DFT results

## Cu3Li (#221), +2.4% shear strain between [110] and [001]
r2SCAN meta-GGA results
remark: without LO-TO splitting
highest optical phonon frequency at Γ: 440 cm-1

## Ir2ZrSc (#65)
DFT (PBEsol) results
lowest Γ-point phonon frequency excluding acoustic modes (imaginary reported as negative): 36.17 cm-1
λ: 0.416
electronic MFP λ_e (T = 300 K): 10.96 nm

## ZnPt3V2 (#123)
r2SCAN meta-GGA results
cell length a: 2.729 Å
lattice parameter c: 11.33 Å
volumetric mass density: 14.81 g/cm³
mean nearest-neighbour distance: 2.682 Å
mean bond length at the V site for 12-fold coordination: 2.705 Å

## BaMgZnGa2 (I-4m2), -1% uniaxial strain along [110]
DFT (PBEsol) results
lowest Γ-point phonon frequency excluding acoustic modes (imaginary reported as negative): 84.79 cm-1

## BiAgSeF2 (#63)
PBE0+SOC results
mean atomic volume: 22.2 Å^3/atom

## SnLiRbCl6 (#149), +0.8% biaxial strain in the (0001) plane
HSE06+BSE results
E_b (lowest direct exciton): 2.028 eV
energy of the lowest optically active exciton: 3.045 eV

## NbY3N4 (#65)
HSE06 hybrid DFT results
E_f: -1.61 eV per atom

## AlZnAgSc (#216)
DFT (PBEsol) results
E_f: -0.36 eV per atom

## CaBa2S3 (#71)
DFT (PBEsol) results
volumetric mass density: 3.956 g/cm³
mean nearest-neighbour distance: 2.981 Å
cell length a: 4.292 Å
lattice constant b: 6.175 Å
lattice parameter c: 13.01 Å
average of the 6 shortest interatomic distances from the Ca site: 2.961 Å

## AlGa2Sc2N5 (#160), on the lattice of In2Ga2AlN5
r2SCAN meta-GGA results
mean nearest-neighbour distance: 1.982 Å
average of the 4 shortest interatomic distances from the Sc site: 2.082 Å

## Ba4P2ClBr (P2/m)
DFT (PBEsol) results
remark: doubtful
total (electronic + ionic) dielectric constant: 16.5

## ZrAgKF6 (#149), at 20 GPa
DFT (PBEsol) results
mean atomic volume: 12.5 Å^3/atom

## Pt8Co (#139), at 5 GPa
PBEsol+DMFT results
maximum long-time d-shell magnetic moment in the paramagnetic phase: 1.772 μ_B
instantaneous d-shell moment (maximum over sites): 1.993 μ_B

## CsCl-type InRh, +0.8% biaxial strain in the (110) plane
DFT-LDA results
near-Fermi-level density of states (DOS, window half-width ≈ 0.2 eV): 0.601 states/eV per atom
mean carrier speed at the Fermi energy: 4.052 10⁵ m/s
ΔE vs. the undeformed cell: 1.390 meV atom⁻¹
avg. in-plane stress (+ = tension): 1.822 GPa

## In3ZrHf2Mg6 (#12), at 4 GPa
r2SCAN+rVV10 results
mean atomic volume: 19.9 Å^3/atom

## WNi3Zn2 (P4/mmm)
DFT-LDA results
near-Fermi-level density of states (DOS, window half-width ≈ 0.4 eV): 0.538 states/eV per atom

## digallium trisulfide (#109)
DD-r2SCANH+SOC results
computed VBM–CBM gap: 4.46 eV
experiment: Ga2S3 (Cc): band gap = 3.4 eV

## titanium(III) nitride (#194), started as wurtzite
HSE06 hybrid DFT results
near-Fermi-level density of states (DOS, window half-width ≈ 0.2 eV): 0.389 states/eV per atom
mean carrier speed at the Fermi energy: 6.041 10⁵ m/s

## Ge5SnS5Te (P3m1), -3.6% biaxial strain in the (0001) plane
rVV10 results
remark: doubtful
ΔE vs. the undeformed cell: 9.969 meV atom⁻¹

## AlInPAs (#9)
DFT (PBEsol) results
remark: doubtful
⟨ε_∞⟩: 10.52
orientationally averaged refractive index in the long-wavelength limit: 3.244

## InAu2BaS4 (#23)
DFT (PBEsol) results
K_0: 45 GPa

## Co2Si3 (#164)
OFR2 results
E_f: -0.45 eV per atom

## YGe2 (#191)
HSE06 hybrid DFT results
computed VBM–CBM gap: 0.00 eV
experiment: YGe2 (phase not stated): band gap = 0 eV (a metal, no gap)

## Ga3In2N4Sb (#160)
DFT (PBEsol) results
E_f: -0.06 eV per atom

## NaCaCdP (F-43m)
SCAN+rVV10 results
mean atomic volume: 22.7 Å^3/atom

## GeSiCSn (#156), at 15 GPa
r2SCAN meta-GGA results
volume strain ε_V: -10.88 %

## AgCuAu6Sc4 (#107)
r2SCAN meta-GGA results
cell length a: 4.981 Å
lattice parameter c: 17.38 Å
volumetric mass density: 11.81 g/cm³
mean nearest-neighbour distance: 2.825 Å

## Si2GeSn (#156), -3% biaxial strain in the (10-10) plane
GFN1-xTB (tight binding) results
mean atomic volume: 23.7 Å^3/atom

## AgNiMg2 (#123)
DFT (PBEsol) results
⟨ρλ⟩ (orientational average): 8.679 10⁻¹⁶ Ω m²
resistivity–mean free path product in the basal plane: 8.438 10⁻¹⁶ Ω m²
ρλ product along [001]: 9.206 10⁻¹⁶ Ω m²
Poisson's ratio ν_H in the Hill approximation: 0.322
longitudinal wave speed c_L in a polycrystal: 4.733 km/s
S-wave velocity of the polycrystalline material: 2.428 km/s

## Ba2SH2 (#164), at 6 GPa
r2SCAN+D3(BJ) results
remark: without LO-TO splitting
highest optical phonon frequency at Γ: 868 cm-1

## V5NbC2N4 (Amm2)
r2SCAN meta-GGA results
λ: 0.427
electronic MFP λ_e (T = 300 K): 5.346 nm

## MgLiCsS2 (#12)
GW (G0W0 from PBEsol) results
computed minimum direct energy gap: 4.793 eV